We ran Ziman's formula (on r2SCAN's electron-phonon coupling, with PBEsol's spin-orbit correction) on ZrHf2B2C2 (R-3m) (spin-orbit: if heavy) and found that its phonon-limited TCR at 300 K is 0.510 % per K. We ran Ziman's formula (on r2SCAN's electron-phonon coupling, with PBEsol's spin-orbit correction) on BeHf2B3 (P6/mmm) and found that its phonon-limited TCR at 300 K is 0.482 % per K. When TaZrC2 (R-3m) is calculated with Ziman's formula (on r2SCAN's electron-phonon coupling, with PBEsol's spin-orbit correction), the phonon-limited TCR at 300 K is 0.447 % per K. We ran Ziman's formula (on r2SCAN's electron-phonon coupling, with PBEsol's spin-orbit correction) on TaTiC2 (P4/mmm) and found that its phonon-limited TCR at 300 K is 0.455 % per K. When BeHf3B5 (P-62m) (spin-orbit: if heavy) is calculated with Ziman's formula (on r2SCAN's electron-phonon coupling, with PBEsol's spin-orbit correction), the phonon-limited TCR at 300 K is 0.484 % per K. We ran Ziman's formula (on r2SCAN's electron-phonon coupling, with PBEsol's spin-orbit correction) on W4Ti3C7 (R-3m) (spin-orbit: if heavy) and found that its phonon-limited TCR at 300 K is 0.498 % per K. We ran Ziman's formula (on r2SCAN's electron-phonon coupling, with PBEsol's spin-orbit correction) on AlB2-type hafnium diboride (spin-orbit: if heavy) and found that its phonon-limited TCR at 300 K is 0.500 % per K. When AlHf3B8 (P6/mmm) (spin-orbit: if heavy) is calculated with Ziman's formula (on r2SCAN's electron-phonon coupling, with PBEsol's spin-orbit correction), the phonon-limited TCR at 300 K is 0.511 % per K. When Re2Cr3C4 (R3m) (spin-orbit: if heavy) is calculated with Ziman's formula (on r2SCAN's electron-phonon coupling, with PBEsol's spin-orbit correction), the phonon-limited TCR at 300 K is 0.462 % per K.